DFT results

PET-OMat-S (machine-learned potential) predicts that a manganese-for-zinc substitution (next to 1 S and 3 Te) in Cd3Zn2S4Te (space group Cm, no. 8) (1-in-6 replacement) has a substitution energy of 0.66 eV. r²SCAN predicts that the (010) surface of TiVO4 (space group Pc, no. 7) (4.6 Å thick layer) (remark: doubtful: it includes the strain energy of another functional's geometry) has a surface energy σ of 0.89 J m⁻². PBE gives Li4H3O3Br (space group P2_1/m, no. 11) a computed maximum bandgap in the neighbourhood of the Fermi energy of 4.564 eV and a computed highest occupied to lowest unoccupied eigenvalue gap of 4.564 eV. PBEsol gives the (001) surface of TiAu2 (space group I4/mmm) (12.7 Å film) a surface energy σ of 1.95 J m⁻². r²SCAN gives a boron-for-nitrogen substitution (site 3 of 3) in Ti5ZrN6 (space group P-3m1, no. 164) (16.7% B substitution) a DOS near EF (about ±0.4 eV) of 0.409 states/eV per atom. HSE03 predicts that neutral interstitial sulfur in KCrP2S7 (space group C2, no. 5) (33-site supercell) (remark: doubtful: the step to a band edge, which was taken from another method's bands, may not hold here) has a computed maximum bandgap in the neighbourhood of the Fermi energy of 2.181 eV and a computed highest occupied to lowest unoccupied eigenvalue gap of 2.181 eV. PBE gives GaB5N5P (space group P3m1) a DOS near EF (about ±0.4 eV) of 0.029 states/eV per atom. PET-OMat-S+D3(BJ) (machine-learned potential) predicts that a neutral aluminum vacancy in CdInAlO4 (space group R3m, no. 160) (28-site supercell, all Δμ = 0 relative to the elemental phases) has a formation energy of 11.63 eV.